According to r2SCAN, Ga4Ag4Mg3 (C2/m) has an ε″ (interband, 3 eV) of 12 and an ε″ (interband, 5 eV) of 2.9. At the r²SCAN+rVV10 level, SrZrAs2 (R-3m) shows an ε″ (interband, 3 eV) of 5.9 and an ε″ (interband, 5 eV) of 10. According to r²SCAN+rVV10, AgBaAs2 (Cmcm) has an ε″ (interband, 0.5 eV) of 26, an ε″ (interband, 0.75 eV) of 13, an ε″ (interband, 1 eV) of 5.8, an ε″ (interband, 1.25 eV) of 4.8, an ε″ (interband, 1.5 eV) of 4.5 and an ε″ (interband, 2 eV) of 5.0. At the r2SCAN level, Ti3Ir (Fm-3m) shows an ε″ (interband, 3 eV) of 15 and an ε″ (interband, 5 eV) of 13.